DFT results

PBEsol+SOC gives Fe3WTi2 (space group #123) a DOS near E_F (about ±0.2 eV) of 0.731 states/eV per atom, a max. atomic spin moment m_s of 1.146 Bohr magnetons and a largest absolute orbital contribution to an atom's magnetic moment of 0.045 Bohr magnetons. hybrid DFT (HSE06) predicts that Y2Pt3PdAl2 (space group P3m1) (-1.5% uniaxial strain along [0001]) has a DOS near E_F (about ±0.2 eV) of 0.451 states/eV per atom. mBEEF gives Mo2S3 (space group P21/m) a DOS near E_F (about ±0.2 eV) of 0.396 states/eV per atom. AM05 gives NbRb2Cl6 (space group #225) (with the lattice vectors of Rb2NbBr6) a DOS near E_F (about ±0.2 eV) of 1.406 states/eV per atom, a Voigt–Reuss–Hill shear modulus of 2.73 GPa, a VRH Young's modulus of 6.62 GPa, an elastic stiffness constant C11 of 7.52 GPa, an elastic stiffness constant C12 of 1.98 GPa and an elastic stiffness constant C44 of 2.71 GPa.